Calculated properties

wurtzite GaN (P63mc), Sn on Ga's site next to a vacancy of Ga, charge -1, spin 1/2, about C1 symmetry, nucleus: Ga with 4 N at 1.92 to 1.96 Å, 1.92 Å from the atom with the most spin, the lower in isotropic coupling's size of 2 such by PBEsol on HSE06 geometries → quadrupole coupling eQVzz/h of ⁶⁹Ga 13.1 MHz, net spin on the atom (in its Voronoi cell) -0.002 electrons